DFT results

* gas-phase reaction Ru(chd)(CO)2 + Si(OH)2(OSiH3)2 → RuH(OSi(OH)(OSiH3)2)(chd)(CO)2, second reactant: a molecular model of a geminal silanol; surface modeled: silica; chd: 1,3-cyclohexadiene: ωB97X-V (remark: the new group bends back onto the metal, which a surface may not allow) Ru Hirshfeld charge (product) 0.33 e
* a-TiO₂ with a surface OH coverage of 4.1 per nm², reaction [C5H5N]H* + HfCl4 → [C5H5N]HfCl3* + HCl at a full inhibitor layer of pyridine (bound by pyridine + H* → C5H6N*; 1.4 per nm²), less one molecule per cell,, supercell area of 1.46 nm²: optB88-vdW//r2SCAN+rVV10 (remark: not checked against measurements; one patch of a glass that a learned potential made) ΔE‡ relative to the separated reactants 0.44 eV, surface reaction barrier starting from the adsorbed state 2.73 eV, reaction energy between isolated reactants and isolated products -0.14 eV
* hydrogenated amorphous silicon carbide (SiC:H) with 42% H (modelled as Si40C44H60), reaction Si-CH3 + NH3 → Si-NH2 + CH4 of one molecule with one Si-CH3 bond, at one 1.85 Å bond picked for a low transition state, with the attacked Si bonded to 4 C, and the leaving C to 3 H and 1 Si at angles of 105°, 111° and 116° to the bond: r2SCAN+rVV10 (remark: this method missed its lab check on reaction energies; the glass is a bond-switching model) free energy change of the reaction at 25 °C with the by-product evolved as gas and every gaseous species at 1 bar -0.84 eV, free energy change of the reaction at 400 °C with the by-product evolved as gas and every gaseous species at 1 bar -0.84 eV, free energy change of the reaction at 900 °C with the by-product evolved as gas and every gaseous species at 1 bar -0.84 eV
* monoclinic hafnia, nitrogen–hydrogen complex (N_O–Hᵢ), defect charge -1, S = 1/2, O position (3 × Hf, d_avg = 2.08 Å), ~C1 point symmetry: DD-PBE0 on HSE06 geometries (remark: this charge is never the stable one) total spin population on the H atoms 0.01 electrons, total spin population on the Hf atoms 0.64 electrons, total spin population on the N atoms 0.01 electrons, total spin population on the O atoms 0.34 electrons
* a-SiO₂ with a surface OH coverage of 4.1 per nm², reaction [C2H3O2]* + Ru(C6H6)(chd) → [C2H3O2]Ru(C6H6)* + chd (Ru(C6H6)(chd) = (benzene)(1,3-cyclohexadiene)ruthenium) at a full inhibitor layer of acetic acid (bound by AcOH + OH* → C2H3O2* + H2O; 3.4 per nm²), less one molecule per cell,, supercell area of 1.45 nm²: r2SCAN+rVV10 (remark: not checked against measurements; from a constrained structure, not a true saddle; one patch of a glass that a learned potential made; the constraint may raise the top; the slab has a lower form; the true top may be higher) ΔE‡ relative to the separated reactants 2.37 eV, surface reaction barrier starting from the adsorbed state 3.12 eV
* beta-silicon nitride, boron–oxygen complex (B_Si–O_N), defect charge -1, S = 1/2, N position (3 × Si, d_avg = 1.74 Å), ~C1 point symmetry: PBEsol on HSE06 geometries (remark: this charge is never the stable one) total spin population on the B atoms 0.44 electrons, total spin population on the N atoms 0.27 electrons, total spin population on the O atoms 0.01 electrons, total spin population on the Si atoms 0.28 electrons
* the gas-phase oxidative addition IrCl3 + NH3 → IrH(NH2)Cl3: transition-state theory with Eckart tunneling on r2SCAN-D4//ωB97X-D3(BJ) (remark: the same calculation in ωB97M-V missed its lab check on rates; needs a change of spin, so may be far slower; may be far slower at low pressure; the pair may be trapped as a complex; strong spin-orbit coupling is left out) log10 of the high-pressure-limit rate constant (cm³ molecule⁻¹ s⁻¹) for the triplet pathway at 100 °C -9.6, log10 of the high-pressure-limit rate constant (cm³ molecule⁻¹ s⁻¹) for the triplet pathway at 200 °C -10.3, log10 of the high-pressure-limit rate constant (cm³ molecule⁻¹ s⁻¹) for the triplet pathway at 300 °C -10.8, log10 of the high-pressure-limit rate constant (cm³ molecule⁻¹ s⁻¹) for the triplet pathway at 400 °C -11.2
* reaction RuCl4(g) + Si2H6(g) → Ru(s) + 2 SiCl2(g) + 3 H2(g): RPBE//rev-vdW-DF2 (remark: this method missed its lab check, putting depositions too far uphill) reaction energy from total electronic energies -2.01 eV, reaction free energy at 200 °C with each gas at 1 bar -3.94 eV, reaction free energy at 300 °C with each gas at 1 bar -4.30 eV, reaction free energy at 400 °C with each gas at 1 bar -4.66 eV
* non-crystalline Ga-Zn oxide of metal composition Ga:Zn = 1:1, O atom (bonded to 4 Zn; 3.14 Å from the defect) at an O vacancy holding two H (charge +2; as one H on metal and a hydroxyl; the missing O was bonded to 2 Ga and 2 Zn; nearest metals Ga at 1.8 Å, Zn at 2.6 Å, Zn at 2.9 Å, Ga at 3.0 Å and Zn at 3.1 Å): r2SCAN (remark: not checked against measurements; a learned potential made the glass; without the cell's charged background, about 0.2 eV higher per unit of positive charge; with the core hole its sign may differ) initial-state O 1s core-level shift (CLS) from the mean O binding energy in the defect-free film 0.26 eV, ΔE_B(O 1s, initial state) with respect to the same site in the defect-free cell 0.14 eV
* RhCl* + H* -> Rh* + HCl* on rhodium(111): RPBE//rev-vdW-DF2 (remark: only an estimate, as no saddle converged; the top lies below the separated reactants or products) E_TS − E_IS, with the reactants adsorbed separately as the initial state 1.25 eV
* 2×1-reconstructed Si(100) with both atoms of each dimer terminated by one H apiece, dimethylbis(methylcyclopentadienyl)hafnium adsorbed, 1.18 nm² periodic slab, gas held at 10 Pa: transition-state theory on rev-vdW-DF2//r2SCAN+rVV10 (remark: not checked against measurements; crowded by its periodic images) log10 of the equilibrium fractional coverage by the intact molecule at 250 °C, ignoring reactions -9.0
* Al-doped antipolar orthorhombic Pbca ZrO₂ with 6.25% Al on the cation sites and 1.56% charge-compensating O vacancies on the O sites, epitaxial constraint: polar phase (001), biaxial strain +3%, orientation of lowest energy for this phase, 1 SQS, Zr₃₀Al₂O₆₃: r2SCAN+rVV10 effective coordination of Al atoms 4.7, average length of bonds to Al 1.919 Å, effective coordination of Zr atoms 6.6, average length of bonds to Zr 2.163 Å, effective coordination of O atoms 3.3, average length of bonds to O 2.142 Å
* ZnO(0001) (wurtzite, hydroxylated, 5.6 bridging OH/nm²), C atom (in C2H5Zn; bonded to 2 H, C and Zn) of the adsorbed product of the step O-H* + ZnEt2 → O-ZnEt* + C2H6, surface coverage 0.92 nm⁻²: PBEsol ΔSCF on r2SCAN+rVV10 geometries (remark: its lab check passed, but had no case like this; the slab has an unscreened polarization field; the slab's own field lowers the top's lines by roughly 0.2 eV against the substrate's; the product may have lower forms) C 1s XPS binding energy referred to the vacuum level of the surface before adsorption and calibrated to a single measured peak 287.29 eV
* amorphous InGaZnO₄ surface at a coverage of 6.9 OH per nm², C atom (in C4H10Al; bonded to 3 H and C; C-C 1.54 Å) of reacted AlEt3 (split into C4H10Al (on O) and C2H5 (on Ga)), surface coverage 0.86 nm⁻²: HSE06 ΔSCF on r2SCAN+rVV10 geometries (remark: not checked against measurements; one small patch, and a learned potential made the glass; the surface is metastable, as it has a lower form; other products may be lower) C 1s XPS chemical shift vs. C bonded to 3 H and one C in gaseous triethylaluminium -0.39 eV
* gas-phase dissociative electron attachment e⁻ + GeCl3(dmae) → GeCl2(dmae) + Cl⁻, dmae: 2-dimethylaminoethoxo: ωB97M-V//ωB97X-D3(BJ) (remark: not checked against measurements) thermodynamic threshold (T = 0 K) -0.01 eV
* O at the Σ5 (210)[001] symmetric tilt grain boundary in bcc Mo, one solute atom per 0.89 nm²: r2SCAN (remark: only its sign was checked against measurements) Rice-Wang change in work of separation per solute atom, solute at its most stable site on either fracture surface (negative if embrittling) -2.23 eV, change in work of separation per unit area (solute at its most stable site on either fracture surface) -0.40 J m⁻²